First-principles data

Calculations on solid Mg2(tBu)4 (molecular solid, space group: P21/c, formula units per primitive cell: 4) with rev-vdW-DF2 yield a d$_{avg}$(Mg–C) of 2.262 angstrom, an average bridged Mg–Mg distance of 2.664 angstrom, a shortest intermolecular H···H distance of 2.19 angstrom, a minimum intermolecular C–H distance of 2.82 angstrom, a shortest intermolecular C···C distance of 3.68 angstrom and a minimum intermolecular Mg–C distance of 3.49 angstrom.